{"compound": "surface-hydroxylated m-HfO2(-111) (2.3 OH_t and 2.3 OH_br per nm²)", "system": "surface Hf atom (bonded to 6 O, and to Cl of the adsorbate; 1.9 Å below the adsorbate-free surface's top heavy atom; one of 2 alike) beside reacted PCl3 (split into Cl2P (on Hf and O) and Cl (on Hf)), θ = 0.76 nm⁻²", "method": "PBEsol ΔSCF on r2SCAN+rVV10 geometries", "remark": "its lab check passed, but had no case like this; other products may be lower; less sure for a transition metal in a compound", "binding energy offset of the hafnium 4f7/2 photoemission peak from the substrate's own peak [eV]": 0.02}